First-principles data

At the vdW-DF level, Mn5B2Si (I4/mcm) (remark: doubtful: it includes the strain energy of another functional's geometry) shows a formation energy of -0.4 eV/atom.